Computed values

InSn (P-6m2), (11-20) surface, 19.4 Å film | rVV10 (remark: doubtful: the cells may differ in a second way, such as a distortion that only some of them made, so their differences needn't come from the stated change) | work function 4.12 eV
(010) BaPtZn₃ surface (No. 36), 18.0 Å thick film | HISS (remark: doubtful: the cells may differ in a second way, such as a distortion that only some of them made, so their differences needn't come from the stated change) | work function 2.80 eV
(101̄0) TiPo surface (No. 194), 12.9 Å thick film | LDA | work function 3.93 eV
LaNi3Zn2, (110) film, about 12 Å thick (on the ordered crystal's own axes), with Co for the outermost Ni | HSE06 (remark: doubtful) | work function 3.50 eV
CaInN, (100)-oriented film, thickness: approx. 11 Å, indexing: ordered cell, substitution: Hg for outermost In | r2SCAN | work function 3.56 eV
(100) ordered Sr₀.₇Ca₀.₃ surface (No. 2), 11.1 Å thick film | HSE12s | work function 2.53 eV
(100) RhPt₅ surface (No. 65), 3.9 Å thick film | HSE06 | work function 5.76 eV
(100) MnCo surface (No. 51), 7.8 Å thick film | r2SCAN | work function 5.29 eV
Pd₂Te₂SeS, chlorine substituting for selenium (Cl_{Se}) in a sheet, 1 out of 4 | LDA (remark: doubtful) | work function 6.20 eV
Ca2N2I (C2/c), (010) surface, 6.1 Å film | r2SCAN | work function 2.51 eV
(100) FeCo₅Ni₂ surface (No. 139), 5.2 Å thick film | r2SCAN | work function 4.51 eV
HfTaSi, (001)-oriented film, thickness: approx. 7 Å, indexing: ordered cell, substitution: Ti for outermost Hf | HSE06 | work function 3.83 eV
(100) iridium monoboride surface (No. 63), 6.0 Å thick film | r2SCAN | work function 5.00 eV
Ba5Ga2Bi5 (C2/m), (110) surface, 13.4 Å film | r2SCAN | work function 3.03 eV
(311) trinickel silicide surface (No. 221), 5.2 Å thick film | r2SCAN | work function 4.66 eV
CaMg₂Cu₄, (100)-oriented film, thickness: approx. 8 Å, indexing: ordered cell, substitution: Ni for outermost Cu | PBEsol | work function 3.93 eV
(101̄1) Ca₄Pt₃ surface (No. 166), 8.3 Å thick film | r2SCAN | work function 2.46 eV
(100) Ta₅Ru surface (No. 12), 4.8 Å thick film | PBEsol | work function 3.79 eV
MgLaPd₂Ge₂, (101̄0)-oriented film, thickness: approx. 8 Å, indexing: ordered cell, substitution: Ag for outermost Pd | TM | work function 4.35 eV
(101̄1) TaCo₆Si₆ surface (No. 191), 10.9 Å thick film | HISS | work function 5.16 eV
(100) Rh₂Pt surface (No. 62), 10.8 Å thick film | r2SCAN | work function 4.69 eV
(101) YCuBi₂ surface (No. 129), 8.1 Å thick film | r2SCAN | work function 4.02 eV
(101̄0) scandium(II) oxide surface (No. 166), 9.5 Å thick film | r²SCAN+D3(BJ) | work function 3.21 eV
PtPdTe4 (C2/m), (110) surface, 11.9 Å film | r²SCAN+D3(BJ) | work function 4.83 eV